r²SCAN run on Ca2MgO3 (space group P-3m1), (11-20) surface, 9.7 Å film finished: surface energy = 1.60 J/m²
HSEsol run on (110)-oriented CsCl-type ScAu surface, t_film = 14.2 Å (remark: doubtful: it includes the strain energy of another functional's geometry) finished: surface energy = 1.34 J/m²
GGA-PBEsol run on (100)-oriented Cu1 In1 Te2 surface (space group Pmn2_1), t_film = 4.4 Å finished: surface energy = 0.28 J/m²
HISS+SOC run on (11-20)-oriented As1 Br6 Cd1 Tl1 surface (space group P312), t_film = 13.9 Å (remark: doubtful: it includes the strain energy of another functional's geometry) finished: surface energy = -0.02 J/m²
WC run on (010)-oriented Ag2 Si1 Te3 surface (space group P2_1/c), t_film = 10.9 Å (remark: doubtful: it includes the strain energy of another functional's geometry) finished: surface energy = 0.25 J/m²
HSE run on (110)-oriented Ta1 W5 surface (space group C2/m), t_film = 12.0 Å (remark: doubtful: it includes the strain energy of another functional's geometry) finished: surface energy = 4.19 J/m²
HSE run on (11-20)-oriented Ir3 Sn2 Ti2 surface (space group R3m), t_film = 6.6 Å (remark: doubtful: it includes the strain energy of another functional's geometry) finished: surface energy = 1.54 J/m²
r²SCAN run on BaAg2GaSn (space group P4/nmm), (100) surface, 4.7 Å film finished: surface energy = 0.66 J/m²